{"formula": "Be2RbBO3F2", "sg": "R32", "case": "-1% uniaxial strain along [0001]", "xc": "GGA-PBEsol", "average transverse strain [%]": 0.076}